DFT results

diamond cubic Si (space group Fd-3m), substitutional Ag impurity (Ag_Si), charge -2, spin 1/2, about C1 symmetry, nucleus: Si with 4 Si at 2.36 to 2.37 Å, 5.84 Å from the atom with the most spin / r²SCAN on HSE06 geometries / Voronoi atomic spin population ρ 0.037 electrons